DFT results

formula; symmetry; method; remark; energy of mixing from Fe and Mn in the P6/mmm structure [meV/atom]
Fe5Mn; P6/mmm, No. 191; PET-OMat-S (machine-learned potential); doubtful: the cell and its end members may not have kept one structure; 3.520